Simulation summary

Q: What does hybrid DFT (HSE06) give for a Br-on-O substitution in inverse spinel Fe3O4 (on 1 of 16 sublattice sites) (remark: doubtful: it includes the strain energy of another functional's geometry)?
A: The energy of substitution is 2.8 eV.

Q: What does optB86b-vdW give for N substituting for S (site 3 of 5) in ZrSn3S5Se3 [P3m1] (1 in 15) (remark: doubtful: it includes the strain energy of another functional's geometry)?
A: The energy of substitution is 1.7 eV.